First-principles data

Calculations on the gas-phase ion-pair formation e⁻ + MoCl2(NMe2) → MoCl2⁻ + NMe2⁺ (rearranged) + e⁻ with PBE0-D3(BJ)//ωB97X-D3(BJ) (remark: not checked against measurements) yield a thermodynamic threshold energy at 0 K of 6.83 eV.
Calculations on a single Ti atom adsorbed on Rh(100) with RPBE (remark: the same calculation in r2SCAN+rVV10 missed its lab check on metal adatoms) yield an energy change on adsorbing an isolated atom on the surface (negative if bound) of -6.311 eV.